InSb (indium antimonide) [F-43m], cleavage along the (111) plane, cleaved between atomic layers 2.84 Å apart, one surface In-terminated and the other Sb-terminated by r²SCAN => traction (at a rigid opening of 1.05 Å) 8.52 GPa, traction (at a rigid opening of 1.4 Å) 6.60 GPa, traction (at a rigid opening of 1.9 Å) 3.80 GPa, traction (at a rigid opening of 2.6 Å) 1.24 GPa, traction (at a rigid opening of 3.6 Å) 0.21 GPa
Ga₂O₃ (gallium oxide) [R-3c], cleavage along the (0001) plane, corundum lattice, split between atomic layers spaced by 0.60 Å, exposing gallium on each side by r²SCAN => traction (at a rigid opening of 1.05 Å) 27.6 GPa, traction (at a rigid opening of 1.4 Å) 18.9 GPa, traction (at a rigid opening of 1.9 Å) 9.42 GPa, traction (at a rigid opening of 2.6 Å) 3.70 GPa, traction (at a rigid opening of 3.6 Å) 1.14 GPa
TaN (tantalum nitride) [P-6m2], cleavage fracture on a (10-10) plane decorated with S_N substitutional defects, WC-type, 1/4 S per primitive surface cell (2.95 per nm²), neutral, cleavage plane between layers spaced 1.70 Å, one side N-terminated, the other Ta-terminated by r²SCAN (remark: r2SCAN probably overstates the clean faces' magnetism) => traction (at a rigid opening of 0.25 Å) 44.5 GPa, traction (at a rigid opening of 0.45 Å) 56.4 GPa, traction (at a rigid opening of 0.55 Å) 57.6 GPa, traction (at a rigid opening of 0.65 Å) 56.4 GPa, traction (at a rigid opening of 0.9 Å) 43.1 GPa, traction (at a rigid opening of 1.4 Å) 9.12 GPa